Computed values

Calculations on the reaction Ru(acac)3 → Ru(acac)2* + acac* (Ru(acac)3 = tris(acetylacetonato)ruthenium) at a full inhibitor layer of butanethiol (bound by BuSH → C4H9S* + ½ H2; 5.7 per nm²) on clean Ru(0001) surface (1.57 nm² supercell, gas pressure 10 Pa) with transition-state theory on r²SCAN+rVV10 (remark: not checked against measurements; a surface atom is drawn up, over an unknown barrier; from a constrained structure, not a true saddle; the final products' energy is unknown; with estimated vibrations) yield a log10 of the site-normalized net reaction rate in s⁻¹ at 150 °C, with competing channels neglected of -80.9, a log10 of the site-normalized net reaction rate in s⁻¹ at 250 °C, with competing channels neglected of -66.8 and a log10 of the site-normalized net reaction rate in s⁻¹ at 350 °C, with competing channels neglected of -57.2.